Within PBEsol, YCuOS (#25) (under an applied pressure of 10 GPa) is found to have a cell volume per atom of 15.2 Å^3/atom.